Calculated properties

Within SevenNet-0 (machine-learned potential), YZn₂ (space group #189) is found to have a lowest Γ-point phonon frequency excluding acoustic modes (imaginary reported as negative) of 70.67 cm^-1.